DFT results

Within DFT (PBEsol), monoclinic MnNi2 (space group P2_1/m, #11) (uniaxial strain ε = +1.5% along [100]) is found to have a density of states within about 0.4 eV of the Fermi level of 1.280 states/eV per atom, a largest spin moment on one atom of 2.780 μB, an energy relative to the unstrained cell of 1.587 meV/atom and a uniaxial stress, positive in tension of 3.216 GPa.

Within r²SCAN+rVV10, rhombohedral Y3SbO6 (space group R-3, #148) is found to have a calculated band gap of 2.37 eV.

tetragonal NbPt (space group P4/nmm, #129) was studied in SCAN, where its formation energy equals -0.69 eV/atom.

rhombohedral Zn6S3Se2Te (space group R3m, #160) (strained +1.5% in shear between [0001] and [1-100]) was studied in hybrid DFT (HSE06), where its calculated band gap equals 1.26 eV.

Within WC, monoclinic KH2PO3S (space group Cm, #8) is found to have a calculated band gap of 4.61 eV.

tetragonal NbRu2Al3 (space group P4/mmm, #123) was studied in DFT (r2SCAN), where its elastic constant C33 equals 271.5 GPa, its elastic constant C44 equals 125.0 GPa, its Poisson's ratio (Hill average) equals 0.261, its longitudinal speed of sound in a polycrystal equals 6.785 km/s, its transverse speed of sound in a polycrystal equals 3.856 km/s and its elastic Debye temperature equals 524.6 K.

Within DFT (PBEsol), orthorhombic PtAg3Cu4 (space group Pmm2, #25) (+0.75% biaxial strain parallel to (010)) is found to have a density of states within about 0.2 eV of the Fermi level of 0.250 states/eV per atom, an energy relative to the unstrained cell of 0.729 meV/atom and a mean in-plane stress, positive in tension of 1.089 GPa.

rhombohedral Cd5Hg3Se6Te2 (space group R3m, #160) was studied in Stillinger-Weber (force field), where its bulk modulus equals 49 GPa.

Within DFT (r2SCAN), monoclinic Fe3Ni7 (space group C2/m, #12) is found to have a volume of 10.9 Å³/atom.

Within BLYP, tetragonal Ti4RuFe3 (space group I4/mmm, #139) ((001)-plane biaxial strain: -2.25%, cell clamped out of plane) is found to have a density of states within about 0.4 eV of the Fermi level of 0.487 states/eV per atom.

C8H21NO4S (space group P-1) was studied in HISS+SOC, where its calculated band gap equals 8.59 eV.

rhombohedral Ga3Al2N4P (space group R3m, #160) (external pressure of 3 GPa) was studied in DFT (PBEsol), where its calculated band gap equals 0.00 eV.